Ca4Al2Si2O11 [C2] was studied in DFT-r2SCAN (remark: signs depend on the cell's orientation), where its Pockels coefficient (r32) equals 1.27 pm/V, its Pockels coefficient (r43) equals 0.84 pm/V, its Pockels coefficient (r12) equals -0.41 pm/V, its Pockels coefficient (r61) equals -0.29 pm/V, its Pockels coefficient (r52) equals -0.28 pm/V and its Pockels coefficient (r22) equals -0.20 pm/V.

Sr2B2S5 [P1] was studied in r2SCAN and r2SCAN+rVV10 (remark: signs depend on the cell's orientation), where its Pockels coefficient (r63) equals 1.01 pm/V, its Pockels coefficient (r22) equals 0.98 pm/V, its Pockels coefficient (r23) equals -0.94 pm/V, its Pockels coefficient (r62) equals 0.91 pm/V, its Pockels coefficient (r33) equals 0.88 pm/V and its Pockels coefficient (r41) equals 0.86 pm/V.

Na2MgSiO4 [Pc] was studied in DFT-r2SCAN (remark: signs depend on the cell's orientation), where its Pockels coefficient (r51) equals 0.10 pm/V, its Pockels coefficient (r42) equals -0.10 pm/V, its Pockels coefficient (r33) equals 0.08 pm/V and its Pockels coefficient (r13) equals 0.04 pm/V.

MgZnS2 [Cm] was studied in DFT-r2SCAN (remark: signs depend on the cell's orientation), where its Pockels coefficient (r11) equals -0.98 pm/V, its Pockels coefficient (r23) equals 0.91 pm/V, its Pockels coefficient (r42) equals 0.72 pm/V, its Pockels coefficient (r21) equals 0.52 pm/V, its Pockels coefficient (r31) equals 0.49 pm/V and its Pockels coefficient (r53) equals 0.48 pm/V.